First-principles data

## Ca2PdO4 [Cmmm]
DFT-LDA results
E_form: -2.4 eV/atom

## BAl3P2As2 [Pmm2]
PET-OMat-S (machine-learned potential) results
E_form: -0.3 eV/atom

## Ge3Si2C [I-4m2]
BEEF-vdW results
E_form: 0.4 eV/atom

## ordered Ge2.5Si0.5C [R3m]
DFT-LDA results
E_form: 0.5 eV/atom

## Ga4Al2P3As3 [P-4m2]
r2SCAN meta-GGA results
E_form: -0.5 eV/atom

## Ti2CuAs4 [P-4m2]
LAK results
remark: doubtful: it includes the strain energy of another functional's geometry
E_form: -0.4 eV/atom

## Zn2Sn2AsBiSb2 [C2]
r2SCAN meta-GGA results
E_form: -0.1 eV/atom

## ordered Cd0.2Zn0.8Se [I-4m2]
PET-MAD-S 1.6 (machine-learned potential) results
E_form: -0.8 eV/atom

## Cu2CdPbS2Se2 [C2]
r2SCAN+rVV10+SOC results
E_form: -0.4 eV/atom

## Zr3SeS2 [R32]
r2SCAN+D3(BJ)-ATM results
E_form: -1.8 eV/atom

## Be2SnPbPAs3 [P1]
optB88-vdW results
remark: doubtful: it includes the strain energy of another functional's geometry
E_form: -0.1 eV/atom

## Sr2Au2Zn3Si3 [C2]
HSE06 hybrid DFT results
E_form: -0.3 eV/atom

## Mn2FeGa [F-43m]
PET-OMat-S (machine-learned potential) results
E_form: -0.1 eV/atom

## Ag2HgSiSSe3 [Cm]
r2SCAN meta-GGA results
E_form: -0.3 eV/atom

## PdNi2Al [P4/mmm]
rSCAN results
remark: doubtful: it includes the strain energy of another functional's geometry
E_form: -0.5 eV/atom

## SrAu2Sn [R-3m]
DFT (PBEsol) results
E_form: -0.6 eV/atom